Computed values

[DFT (PBEsol)] Bi solute at the Σ13 (320)/[001] symmetrical tilt grain boundary of fcc Cu, area per solute atom of 0.69 nm² (remark: only its sign in r2SCAN was checked against measurements): Rice-Wang embrittlement energy per solute atom, signed negative for embrittlers and positive for cohesion enhancers, solute not redistributed after cleavage = -1.41 eV
[RPBE on r²SCAN+rVV10 geometries] polar Pca2_1 Hf0.5Zr0.5O2(001) slab between the Ti faces of two TiN(111) electrodes shorted together, 8 cation planes thick, ordered alloy, rock-salt TiN strained to fit the film, abrupt single-domain model, polarization counted from cubic fluorite, with W in place of all the outermost cations and 1 O added for each outermost cation at its top interface (remark: not checked against measurements): Eup − E_down per unit area = -1.37 J m⁻²
[PBEsol on HSE06 geometries] 3C-carborundum in F-43m, #216, Rh on the Si site, 3C polytype, charge 0, spin 1/2, about C3v symmetry, nucleus: Si with 4 C at 1.86 to 1.89 Å, 3.1 Å from the atom with the most spin, mean of 3 alike (remark: the isotropic part lacks core polarization): Si-29 contact hyperfine constant = 4.90 MHz, ²⁹Si dipolar hyperfine coupling T (A∥ = a_iso + 2T) = -0.14 MHz
[DFT (PBEsol)] α-cristobalite SiO2(101) slab bearing 4.9 single silanols (≡Si-OH) per square nanometer of surface, band of the C-H stretch of CH2 bonded to two C (mixed with the symmetric C-H stretch of CH2 bonded to two C; one mode per cell) at the reacting site after the step O-H* + Ir(MeCp)(chd) → O-Ir(chd)* + MeCpH (chd = 1,3-cyclohexadiene), 1.6 nm² per periodic cell (remark: not checked against measurements; the product may have lower forms; rough, from few k-points): IR intensity per cell summed over both in-plane directions = 29 km/mol
[r2SCAN meta-GGA] non-crystalline In-Ga oxide of metal composition In:Ga = 3:1, In atom (bonded to 4 O; 3.67 Å from the defect) at an O vacancy (charge 0; the missing O was bonded to 3 In and 1 Ga; nearest metals In at 1.7 Å, In at 2.0 Å, Ga at 2.4 Å, In at 2.7 Å and In at 3.6 Å) (remark: such values missed their lab check, which had only other elements; a learned potential made the glass): ¹¹⁵In NQCC (C_Q) = 199 MHz, electric-field-gradient (EFG) asymmetry η = 0.85
[HSE06 hybrid DFT] Si at the Ga site near the GaN(0001) interface with Al2O3 on top, 3.5 Å inside GaN from interface 1, Al2O3/GaN on the (0001) Ga face (remark: one site in one model; shallow levels aren't counted): charge state stable throughout the band gap of GaN = 1 e
[HSE06 hybrid DFT] Ge (germanium), Sb–vacancy complex (Sb_Ge–V_Ge), at the measured lattice, charge -1, spin 1, about C3v symmetry, nucleus: Ge with 4 Ge at 2.45 to 2.50 Å, 2.5 Å from the atom with the most spin, mean of 6 alike (remark: the ground state is unsure; probably depends on the cell's size): Voronoi spin population of the atom = 0.056 electrons, s contribution to the site's PAW-sphere spin magnetisation = 0.004 electrons, p contribution to the site's PAW-sphere spin magnetisation = 0.027 electrons, Nd↑ − Nd↓ in the atom's PAW sphere = 0.002 electrons
[r2SCAN meta-GGA] Nb on Hf's site near the interface of amorphous HfO2 on amorphous SiO2, 0.2 Å into the amorphous HfO2 from interface 2, at a site bonded to 7 O (remark: one site in one model; shallow levels aren't counted; includes a wider rearrangement of the stack): thermodynamically stable charge state with EF at the valence band maximum of amorphous HfO2 = 1 e, equilibrium defect charge in the n-type limit, EF = EC of amorphous HfO2 = -3 e
[HISS] nitrogen vacancy near the Si3N4/GaN(1-100) interface, 0.5 Å into GaN from interface 2, local environment 3 Ga + 1 Si (remark: one site in one model; includes a wider rearrangement of the stack; not converged with the cell's size; the same calculation in HSE06 missed its lab check): effective electron correlation energy, U_eff, of the defect in charge state +1 = 1.81 eV
[r2SCAN meta-GGA] amorphous mixed oxide of indium, gallium and zinc in the atomic proportions 1:1:4, Zn atom (with a share of the trapped electrons; neighbours O at 1.99, 1.99 and 2.10 Å; nearest metal In at 2.63 Å; 2.35 Å from the defect) at interstitial H (charge -1; as a hydroxyl; nearest metals Zn at 2.3 Å, Zn at 2.7 Å, Zn at 2.7 Å, Ga at 2.8 Å and In at 2.8 Å) (remark: such values missed their lab check; a learned potential made the glass; metals trap two of the electrons, and in HSE06 such forms are almost never as stable as charge +1; includes a lasting rearrangement of the glass): nuclear quadrupole coupling constant C_Q of ⁶⁷Zn = 18.3 MHz, electric-field-gradient (EFG) asymmetry η = 0.41
[r2SCAN meta-GGA] non-crystalline Ga-Zn oxide of metal composition Ga:Zn = 2:1, Ga atom (neighbours O at 1.85, 1.94, 1.95, 1.96 and 1.98 Å; nearest metal Ga at 3.09 Å; 4.43 Å from the defect) at an O vacancy (charge +1; the missing O was bonded to 2 Ga and 1 Zn; nearest metals Ga at 1.7 Å, Zn at 2.3 Å, Ga at 3.1 Å, Ga at 3.3 Å and Ga at 3.4 Å) (remark: a learned potential made the glass; it may ionize in a larger cell; this form is never the stable one in HSE06): atomic s spin population ρs in the PAW sphere = 0.003 electrons, p spin population ρp inside the atom's PAW sphere = 0.000 electrons, atomic d spin population ρd within the PAW radius = 0.000 electrons
[LAK ΔSCF on r²SCAN geometries] amorphous mixed oxide of indium, gallium and zinc in the atomic proportions 1:2:1, O atom (neighbours Ga at 1.83 Å (which has 4 O), Ga at 1.85 Å (5 O), Zn at 1.97 Å (4 O), Ga at 2.31 Å (4 O); 3.03 Å from the defect) at an O vacancy (charge 0; the missing O was bonded to 1 In and 2 Ga; nearest metals Ga at 1.5 Å, Ga at 1.6 Å, In at 2.3 Å, Zn at 2.9 Å and Zn at 2.9 Å) (remark: not checked against measurements; a learned potential made the glass): EB(O 1s) − ⟨EB(O 1s, defect-free film)⟩ = -0.06 eV
[r²SCAN ΔSCF] GaSb (gallium(III) antimonide), Sb antisite on the Ga site, charge 0, atom: Sb with 4 Sb at 2.90 to 2.93 Å, part of the defect (remark: such values missed their lab check, which had only other elements; one k-point can split like atoms by about 0.3 eV; less sure, as charge may have moved towards the hole): ΔEB(Sb 3d) relative to the perfect crystal = 0.31 eV, screening contribution to the Sb 3d binding-energy shift with respect to the pristine crystal = -0.17 eV
[r²SCAN with HSE06 band edges] zeta-diniobium pentoxide, Re on the Nb site (remark: such peaks were too low in GaN): peak emission energy Eem for hole capture at charge +1 (if radiative) = 1.88 eV
[r²SCAN ΔSCF on r²SCAN+rVV10 geometries] fully CH3-functionalized Si(111), one CH3 per top-layer atom, F atom (bonded to Si of the surface) of reacted XeF2 (split into Xe (with no bond to the surface), CH3F (with CH3 from the slab, with no bond to the surface) and F (on Si)), areal coverage of 0.87 per square nanometer (remark: not checked against measurements; other products may be lower): F 1s binding energy minus that of F bonded to Xe in gaseous XeF2 = -1.86 eV, initial-state contribution to the F 1s core-level shift relative to F bonded to Xe in gas-phase XeF2 = -0.46 eV, final-state term of ΔBE(F 1s) vs. gas-phase XeF2 (reference F bonded to Xe) = -1.40 eV
[binary-encounter-Bethe (BEB) theory on G0W0 levels//ωB97X-D3(BJ)] gaseous GeMe2Br2, name: dibromodimethylgermane (remark: not checked against measurements): total EI cross section (100 eV) = 17.2 Å², total EI cross section (200 eV) = 12.9 Å², total EI cross section (500 eV) = 7.27 Å², total EI cross section (1000 eV) = 4.32 Å²
[a mean-field microkinetic model on optB88-vdW//rev-vdW-DF2 (worse than guessing on published processes)] thermal MoF5/Si2H6 ALD of MoSi2 on tetragonal MoSi2(110) with Mo/Si termination, doses: 10 Pa for 2 s then 100 Pa for 10 s, with 5 s purges (remark: this model missed its lab check; growth from the precursor alone may be false; some by-products' volatility is assumed; a dose's limit may be the assumed depth at some temperatures): lower limit of the ALD temperature window (scanned from 50 to 400 °C) = 75 °C, highest temperature of the ALD window, scanned from 50 to 400 °C = 400 °C
[r²SCAN+rVV10] adsorbate-free monoclinic HfO2(-111), band of the Hf-N stretch of N bonded to two C and Hf (mixed with the torsion of CH3 bonded to N; one mode per cell) at the reacting site after the step SiMe2(NMe2)2 → SiMe2(NMe2)* + NMe2*, 1.3 nm² per periodic cell (remark: the product may have lower forms): mean bond length ⟨r⟩ of the stretching bonds = 2.080 angstrom, longitudinal Cartesian force constant between the bonded atoms = 12.4 eV/Å²
[ωB97X-D3(BJ)] the gas-phase protolysis NbF5 + PH3 → Nb(PH2)F4 + HF: length of the reacting Nb–F bond in the first reactant = 1.87 angstrom, Mayer bond order of the first reactant's reacting niobium–fluorine bond = 0.93, Nb partial charge in the first reactant (Hirshfeld scheme) = 1.16 e, separation between the H and P atoms of the second reactant's reacting bond = 1.42 angstrom, Mayer's bond order for the reacting hydrogen-phosphorus bond in the second-listed reactant = 0.98
[ωB97M-V//ωB97X-D3(BJ)] protolytic cleavage of a ligand from ZrF4 by HN(CH3)2 yielding Zr(N(CH3)2)F3 and HF in the gas phase (remark: this method missed its lab check on transition metals' reaction enthalpies): reaction enthalpy ΔHr (298 K) = 102.1 kJ mol⁻¹, Gibbs free energy of reaction at 100 °C and 1 bar = 103.7 kJ mol⁻¹, Gibbs free energy of reaction at 200 °C and 1 bar = 104.5 kJ mol⁻¹, Gibbs free energy of reaction at 300 °C and 1 bar = 105.3 kJ mol⁻¹, Gibbs free energy of reaction at 400 °C and 1 bar = 106.0 kJ mol⁻¹
[RPBE//rev-vdW-DF2] Mo((CH3)3CN)2(N(CH3)2)2* → Mo((CH3)3CN)(N(CH3)2)2* + (CH3)3CN* on Mo(321) with 5.4 CH3/nm² preadsorbed, slab cell with a surface area of 1.67 nm² (remark: the barrier may be far too high, as the path may not begin at the reactant's lowest pose; the layer rearranges into a higher form than its reference, and a lower one may exist; the search may have missed a lower arrangement of the layer; no saddle was found on the path; the clean surface's value is doubtful): change in energy of the proposed path's highest point on going from the clean to the covered surface, both measured from the gas = 4.99 eV
[rev-vdW-DF2] CH3O(a) → CH3(a) + O(a) on RuAl(110)-Al/Ru (remark: this method missed its lab check): ETS − EIS, with the adsorbed reactant as initial state = 1.10 eV
[HISS] HfZrO4 (hafnium zirconate) in Pc, #7, vacancy–H complex (V_O–H_i), O position, neighbour shell 1 Hf + 2 Zr averaging 2.11 Å, spin moment 0 μB at q = -1, 1 μB at q = -2, metastable at q = -1 (remark: the host also self-traps holes; such values missed their lab check): vertical luminescence energy for valence-band hole capture, initial defect charge -2 = 4.73 eV
[harmonic transition-state theory on r²SCAN+rVV10//rev-vdW-DF2] elementary step SiH2I2* → SiHI2* + H* on Mo3Si(110) (Si termination) with PF3 pre-adsorbed at 3.7 per nm², slab cell with a surface area of 1.35 nm² (remark: the same calculation in rev-vdW-DF2 missed its lab check on clean surfaces' barriers; the layer rearranges into a higher form than its reference, and a lower one may exist; an adsorbed state may be short-lived; the saddle is mainly another motion than the bond's breaking): common logarithm of the rate constant of the back reaction in s⁻¹ per site, at 300 °C and unit coverages = 9.3